Calculated properties

H3C–SiH3 bond insertion by SiH(NH2) by CCSD(T) at the basis limit → barrier to insertion 109.31 kJ mol⁻¹, energy of reaction -147.56 kJ mol⁻¹, S–T splitting of the inserting fragment 175.75 kJ mol⁻¹
interfacial Pb hop in Si(110)/SiO2 (strain +3.0%, model D, entry 51, path Si1+ → Si1+ → O, Si-Si = 2.46 Å, Si-O-Si = 149 deg) by r²SCAN (CP2K, on a learned potential's structure, spin orbit: False) → energy difference for the hop (final minus initial) -0.435 eV, activation barrier E_a for the diffusion jump 0.356 eV
substitutional In on Si site 7 (4 Ti, 2 Ge and 2 Si neighbors) in the amorphous Ti0.33(Si,Ge)0.67 contact layer on Si0.5Ge0.5 (sample 4) by r²SCAN (VASP, relaxed) → E_seg relative to the bulk -0.869 eV, shift in the Schottky barrier for electrons -0.0155 eV, ΔV on dopant incorporation 7.30 Å3
substitutional In on Si site 1 of plane 2, with 4 Si nearest neighbors, in sample 13 of an amorphous Ti0.50Si0.50 contact to Si by PET-MAD (a learned potential, unrelaxed) → E_seg relative to the bulk -0.4 eV